First-principles data

- reaction of H₃O⁺(aq) with the SiGe model cluster Ge(SiH₃)₃-SiH₃ that hydrolyzes the Ge–Si bond, 3 additional explicit water molecules, 1 M etchant, dissociative pathway: r²SCAN-D4/SMD//B3LYP-D4 (remark: this method missed its lab check) Gibbs energy of the reactant complex relative to the separated reactants (25 °C) 35.2 kJ/mol, Gibbs energy of the first transition state relative to the separated reactants (Ge-Si breaks and 2 H transfers, 25 °C) 200.6 kJ/mol, Gibbs energy of the intermediate relative to the separated reactants (with the bond broken and nothing in its place, 25 °C) 169.4 kJ/mol, Gibbs energy of the second transition state relative to the separated reactants (Ge-O forms, 25 °C) 191.4 kJ/mol, Gibbs energy of the product complex relative to the separated reactants (25 °C) 65.0 kJ/mol